Calculated properties

compound; space group; functional; result
TcAg2NaF8; P2/m; r²SCAN+rVV10; "Tc–F nearest-neighbor distance 1.93 Å; Ag–F nearest-neighbor distance 2.17 Å; Na–F nearest-neighbor distance 2.17 Å"
SnSbSe2Br; P2_1/m; r²SCAN+rVV10; "Sb–Se nearest-neighbor distance 2.58 Å; Sn–Se nearest-neighbor distance 2.79 Å; Sb–Br nearest-neighbor distance 2.91 Å"
Ta7GdO19; P-6c2; r²SCAN; "Ta–O nearest-neighbor distance 1.91 Å; Gd–O nearest-neighbor distance 2.41 Å"
TaTiO4; Cmmm; r²SCAN; "Ta–O nearest-neighbor distance 1.99 Å; Ti–O nearest-neighbor distance 2.00 Å"
Te2SO7; Pmn21; r²SCAN+rVV10; "S–O nearest-neighbor distance 1.46 Å; Te–O nearest-neighbor distance 1.93 Å"
Al5Mo; R-3c; r²SCAN; "NN Al–Al separation 2.71 Å; Mo–Al nearest-neighbor distance 2.71 Å"
ZnPtSc; Cmcm; r²SCAN; "NN Zn–Zn separation 2.62 Å; Pt–Zn nearest-neighbor distance 2.65 Å; Sc–Pt nearest-neighbor distance 2.75 Å"
PdIrSr6; C2/m; r²SCAN+rVV10; "Sr–Ir nearest-neighbor distance 2.92 Å; Sr–Pd nearest-neighbor distance 3.02 Å"
MnCoTe2; P-4m2; r²SCAN+rVV10; "Co–Te nearest-neighbor distance 2.64 Å; Mn–Te nearest-neighbor distance 2.64 Å"
Cr2CoO4 spinel; -; r²SCAN+U; "Co–O nearest-neighbor distance 1.98 Å; Cr–O nearest-neighbor distance 1.99 Å"
barium tetragermanate-type BaSi4O9; P321; r²SCAN; "Si–O nearest-neighbor distance 1.61 Å; Ba–O nearest-neighbor distance 2.74 Å"
Ca3Ga2N4; C2/c; r²SCAN; "Ga–N nearest-neighbor distance 1.95 Å; Ca–N nearest-neighbor distance 2.40 Å"
Ti2Te3; R-3; r²SCAN+rVV10; Ti–Te nearest-neighbor distance 2.77 Å
InAgSe2; R-3m; r²SCAN; "In–Se nearest-neighbor distance 2.78 Å; Ag–Se nearest-neighbor distance 2.87 Å"
NiSrF6; R-3m; r²SCAN; "Ni–F nearest-neighbor distance 1.77 Å; Sr–F nearest-neighbor distance 2.65 Å"
CoNbP; Pnma; r²SCAN; "Co–P nearest-neighbor distance 2.25 Å; Nb–P nearest-neighbor distance 2.57 Å"